Calculated properties

[r²SCAN] argutite (germanium oxide), migration of the Zn interstitial, path: the lowest for long-range travel along one line, charge +2 (remark: not checked against measurements): E_m = 0.06 eV, migration volume ΔV_m = ∂E_m/∂P = 0.2 Å³, strain derivative of the migration barrier for biaxial strain in the (001) plane (tensile positive) = 0 meV/%, strain derivative of the migration barrier for uniaxial stress along [100] (tensile strain positive) = 0 meV/%